Calculated properties

At the transition-state theory on rev-vdW-DF2//r2SCAN+rVV10 level, the reaction C9H13O3Si* + H2O → SiPh(OMe)3 + OH* at a full inhibitor layer of trimethoxy(phenyl)silane (bound by SiPh(OMe)3 → SiC9H13O3* + ½ H2; 1.3 per nm²) on W(110) (clean surface) (surface cell area 1.48 nm², p = 10 Pa) (remark: r2SCAN+rVV10 missed its lab check on layers' densities and losses; a higher saddle may lie on the way; crowded by its periodic images; includes a rearrangement of the surface; some of the layer's molecules broke further as it was packed; the loss may only thin the layer) shows a log10 of the net rate per site in s⁻¹, ignoring competing reactions (150 °C) of -14.9, a log10 of the net rate per site in s⁻¹, ignoring competing reactions (250 °C) of -7.9, a log10 of the net rate per site in s⁻¹, ignoring competing reactions (350 °C) of -4.6 and a log10 of the net rate per site in s⁻¹, ignoring competing reactions (450 °C) of -2.6.
According to transition-state theory on optB88-vdW//r2SCAN+rVV10, the reaction [C4H9S]* + HfCp2Me2 → Me* + [C4H9S]Hf(C5H5)2Me (HfCp2Me2 = bis(cyclopentadienyl)dimethylhafnium) at a full inhibitor layer of butanethiol (bound by BuSH → C4H9S* + ½ H2; 6.1 per nm²), less one molecule per cell, on Cu(111) (clean surface) (surface cell area 1.48 nm², p = 10 Pa) (remark: not checked against measurements; a structure isn't fully relaxed; from a constrained structure, not a true saddle; the final products' energy is unknown; with estimated vibrations) has a log10 of the net rate per site in s⁻¹, ignoring competing reactions (150 °C) of -40.2, a log10 of the net rate per site in s⁻¹, ignoring competing reactions (250 °C) of -32.9 and a log10 of the net rate per site in s⁻¹, ignoring competing reactions (350 °C) of -27.9.
According to transition-state theory on r2SCAN+rVV10, the reaction Hf(NMe2)4 → C8H23HfN4* + H* (by C-H scission, on the surface's metal atoms; Hf(NMe2)4 = tetrakis(dimethylamido)hafnium) at a full inhibitor layer of aniline (bound by aniline → C6H6N* + ½ H2; 3.9 per nm²) on bare TaN(100) (cubic, distorted) (surface cell area 1.54 nm², p = 10 Pa) (remark: not checked against measurements; a product has no bond to the surface, and might desorb; from a constrained structure, not a true saddle; its electronic state is in doubt; the ideal slab's distortion is peculiar to this cell; with estimated vibrations) has a log10 of the net rate per site in s⁻¹, ignoring competing reactions (150 °C) of -29.4, a log10 of the net rate per site in s⁻¹, ignoring competing reactions (250 °C) of -25.5 and a log10 of the net rate per site in s⁻¹, ignoring competing reactions (350 °C) of -22.8.
According to transition-state theory on ωB97M-V//r2SCAN+rVV10, the reaction [C2H3O2]* + MoCp2H2 → H* + [C2H3O2]MoH(C5H5)2 (MoCp2H2 = bis(cyclopentadienyl)dihydridomolybdenum) at a full inhibitor layer of acetic acid (bound by AcOH + NH2* → C2H3O2* + NH3; 4.3 per nm²), less one molecule per cell, on amorphous Si₃N₄ surface with 4.3 NH₂ nm⁻² and 4.3 NH nm⁻² (surface cell area 1.16 nm², p = 10 Pa) (remark: not checked against measurements; a higher saddle may lie on the way; an unconfirmed saddle; its edge-sharing tetrahedra may be unusually reactive; one patch of a glass that a learned potential made; the slab has a lower form; with estimated vibrations) has a log10 of the net rate per site in s⁻¹, ignoring competing reactions (150 °C) of -27.8, a log10 of the net rate per site in s⁻¹, ignoring competing reactions (250 °C) of -22.8 and a log10 of the net rate per site in s⁻¹, ignoring competing reactions (350 °C) of -19.4.